Computed values

cubic MnCu₃ in Pm-3m; GGA-PBEsol (remark: not the ground state); bulk modulus: 146 GPa
Ba4Ti3Se10 in I4/mmm; GGA-PBEsol; volume: 26.1 Å³/atom
monoclinic SnZrSe₂Te₂ in Cm, under biaxial strain of -3.6% in the (100) plane; LDA; calculated band gap: 0.00 eV
cubic Sr₂FeWO₆ in Fm-3m, non-spin-polarized; GGA-PBEsol (remark: doubtful); lattice constant a: 7.719 Å; density: 7.380 g/cm³; mean distance to the nearest neighbour: 2.088 Å
SmSF in R-3m; GGA-PBEsol; density of states within about 0.2 eV of the Fermi level: 2.439 states/eV per atom; spin polarisation near the Fermi level: 100 %; largest spin moment on one atom: 5.131 μB
trigonal CSc₂ in P-3m1; r²SCAN; density of states within about 0.2 eV of the Fermi level: 0.769 states/eV per atom; mean Fermi velocity: 2.203 10⁵ m/s
Sc3As2Se in P63/mmc, +3% uniaxial strain along [0001]; HSE; density of states within about 0.4 eV of the Fermi level: 0.263 states/eV per atom
tetragonal MnZn in P4/mmm, using the MnAl cell parameters; GGA-PBEsol; density of states within about 0.2 eV of the Fermi level: 0.698 states/eV per atom; mean Fermi velocity: 3.703 10⁵ m/s; spin polarisation near the Fermi level: -44.28 %; shear modulus (Hill average): 52.11 GPa; Young's modulus (Hill average): 136.1 GPa; elastic constant C11: 177.0 GPa
monoclinic Sn₃Ge₅S₈ in Cm, ordered Cm structure with 12% unlike-atom pairs; GGA-PBEsol; density: 4.851 g/cm³; mean distance to the nearest neighbour: 2.615 Å; lattice constant a: 6.816 Å; lattice constant b: 3.855 Å; lattice constant c: 25.50 Å; β of the conventional cell: 94.39 °
rhombohedral Sr₂LaTaO₆ in R-3; SevenNet-l3i5 (machine-learned potential); formation energy: -3.10 eV/atom
cubic V₆WSi in Pm-3; HSE; volume: 13.3 Å³/atom
monoclinic Fr₃CuAg₂Bi₂ in C2/m, ordered C2/m structure with 33% unlike-atom pairs; PET-MAD-S 1.6 (machine-learned potential); volume: 39.1 Å³/atom